the surface reaction MoO2Cl2_ads → MoOCl2_ads + O_ads on Mo(110) with 7.1 × 10¹⁴ cm⁻² of preadsorbed NH (1.12 nm² surface supercell) was studied in RPBE//rev-vdW-DF2 (remark: the layer rearranges into a higher form than its reference, and a lower one may exist; an adsorbed state may be short-lived; it may split as it lands; the layer has a lower arrangement that the search missed; the search may have missed a lower arrangement of the layer), where its activation barrier from the adsorbed reactant equals 0.38 eV.
Within RPBE//rev-vdW-DF2, splitting of RuO3(OH)* into co-products RuO3* and OH* on the (0001) face of ruthenium (remark: the top lies below the separated reactants or products) is found to have an activation barrier from the adsorbed reactant of -0.21 eV.
the reaction Rh(C2H4)(acac)* → Rh(acac)* + C2H4* on Rh(111) (acac: acetylacetonate) was studied in RPBE//rev-vdW-DF2 (remark: the saddle has no imaginary mode on a rigid slab), where its activation barrier from the adsorbed reactant equals 0.13 eV.
Within r2SCAN+rVV10//rev-vdW-DF2, the reaction cyclo[CH2CH2CH2CH2CH2CH2CHCH]* → cyclo[CH2CH2CH2CHCH2CH2CHCH]* + H* on Ir(211) (remark: the same calculation in rev-vdW-DF2 missed its lab check) is found to have an activation barrier from the adsorbed reactant of 0.54 eV and an energy of the transition state relative to the gas-phase reactant of -2.27 eV.